Computed values

Q: What does r2SCAN+rVV10 give for the reaction B-C + CH3OH → B-OCH3 + H-C of one molecule with one B-C bond in amorphous SiBCN with 8% H (modelled as Si28B24N54C8H10) (at one 1.6 Å bond picked as typical, with the attacked B bonded to 2 N and 1 C, and the leaving C to 4 B at angles of 108°, 118° and 119° to the bond, in the product) (remark: the glass is a bond-switching model)?
A: The B···C separation of the attacked centre and the leaving atom is 2.59 Å, the B–O distance (attacked atom to the molecule's O) is 1.39 Å, the separation between the incoming molecule's O and the transferred H is 2.12 Å and the distance between the leaving-group carbon and the transferring hydrogen is 1.07 Å.